{"formula": "vapor-phase elimination of atomic Cl from CuCl(PF₃) to give Cu(PF₃)", "xc": "r2SCAN-D4//ωB97X-D3(BJ)", "remark": "not checked against measurements", "bond dissociation energy at 0 K [eV]": 5.06}
{"formula": "gas-phase dissociation RhCp(CO)(PF3) → RhCp(PF3) + CO", "xc": "r2SCAN-D4//ωB97X-D3(BJ)", "remark": "not checked against measurements; a ground state's spin is unsure", "bond dissociation energy at 0 K [eV]": 2.73}
{"formula": "gas-phase dissociation ZrCl3(NMe2) → ZrCl3 + NMe2", "xc": "r2SCAN-D4//ωB97X-D3(BJ)", "remark": "not checked against measurements", "bond dissociation energy at 0 K [eV]": 3.69}
{"formula": "the gas-phase dissociation SiHBr2I → SiBr2I + H", "xc": "CCSD(T)//ωB97X-D3(BJ)", "remark": "not checked against measurements", "bond dissociation energy at 0 K [eV]": 3.69}
{"formula": "vapor-phase elimination of atomic F from SeF₃ to give SeF₂", "xc": "r2SCAN-D4//ωB97X-D3(BJ)", "remark": "not checked against measurements", "bond dissociation energy at 0 K [eV]": 3.01}
{"formula": "the gas-phase dissociation SnCl3(OiPr) → SnCl2(OiPr) + Cl", "xc": "PBE0-D3(BJ)//ωB97X-D3(BJ)", "remark": "not checked against measurements", "bond dissociation energy at 0 K [eV]": 3.52}
{"formula": "vapor-phase elimination of atomic I from CHF₂I to give CHF₂", "xc": "PBE0-D3(BJ)//ωB97X-D3(BJ)", "remark": "not checked against measurements", "bond dissociation energy at 0 K [eV]": 2.20}
{"formula": "gas-phase dissociation SiH(OMe)2 → SiH(OMe) + OCH3", "xc": "ωB97M-V//ωB97X-D3(BJ)", "remark": "not checked against measurements", "bond dissociation energy at 0 K [eV]": 3.14}